cubic Ta$_4$C$_3$N (space group Pm$\bar{3}$m, #221) | PET-OMAD-S (machine-learned potential) (remark: without LO-TO splitting) | top zone-centre optical mode 635 cm⁻¹
hexagonal barium beryllium oxide (BaBe$_3$O$_4$) (space group P$\bar{6}$2c, #190) | PBE (remark: without LO-TO splitting) | top zone-centre optical mode 915 cm⁻¹